SOGGA gives a TiSiSb(100) slab (space group P4/nmm) (thickness t = 9.0 Å) a work function of 4.28 eV.
OFR2 predicts that Ta substituting for Te in Fr4TeO5 (space group I4) (1 in 4) (remark: doubtful: the cell's symmetry or starting geometry may have kept it from a lower structure) has a largest local magnetic moment (spin contribution) of 0.222 Bohr magnetons.
HISS predicts that Pt2Ag (space group P3) has a density of states within about 0.4 eV of the Fermi energy of 0.498 states/eV per atom.
DFT (r2SCAN) predicts that a BaCaSn(001) slab (space group Pnma) (thickness t = 9.6 Å) has a CBM depth below vacuum of 1.86 eV.
DFT (r2SCAN) predicts that a gallium atom occupying an aluminum lattice site (15-fold site) in Fe3Al2Si3 (space group P-1) (1 out of 8) has a substitutional energy of 0.52 eV.
DFT (r2SCAN) gives YAgTe2 (space group P-3m1) an electron effective mass of 0.55 m₀.
BEEF-vdW gives a Pt5Al(100) slab (space group C2/m) (thickness t = 22.9 Å) a density of states within about 0.2 eV of the Fermi energy of 0.827 states/eV per atom.
PET-OMat-S (machine-learned potential) predicts that MgScMoO4 (space group Imma) (remark: doubtful: it relaxed to a cell whose proportions differ from the given one's by over 8%) has a bulk modulus B of 141 GPa.
rVV10 gives the neutral chlorine self-interstitial in PbCl2 (space group Fm-3m) (lead-rich, 24 atoms/cell) (remark: doubtful: the cell, or its vacuum, may be too small for this result) an energy of formation of 2.47 eV.
hybrid DFT (HSE06) predicts that a magnesium atom occupying a cadmium lattice site (next to 3 S and 1 Se) in ordered Cd0.4Zn0.6S0.2Se0.8 (space group R3m) (1 out of 8) has a computed width of the largest electronic gap close to EF of 1.874 eV and a computed E_gap (HOMO-LUMO) of 1.874 eV.
DFT-PBEsol gives a manganese atom occupying a cobalt lattice site in Ta2CoSi2 (space group C2/m) (1 out of 6) a substitutional energy of 0.64 eV.
r2SCAN+rVV10 predicts that Mg3PdAl3Ge2 (space group P-62m) (remark: doubtful: it includes the strain energy of another functional's geometry) has an enthalpy of formation of -0.38 eV/atom.